Simulation summary

- Cs6Au3ClF2 [C2/m]: r²SCAN+rVV10 field gradient Vzz (Cl) -1.02 ×10²¹ V/m², field gradient's asymmetry (Cl) 0.04, quadrupole coupling size (Cl) 2.01 MHz, highest NQR line (Cl) 1.01 MHz, field gradient Vzz (F) 0.71 ×10²¹ V/m², field gradient's asymmetry (F) 0.38
- ThHfN2Se [P21/m]: DFT (r2SCAN) field gradient Vzz (Th) 16.1 ×10²¹ V/m², field gradient's asymmetry (Th) 0.76, quadrupole coupling size (Th) 1214 MHz, highest NQR line (Th) 334 MHz, field gradient Vzz (Hf) 34.7 ×10²¹ V/m², field gradient's asymmetry (Hf) 0.18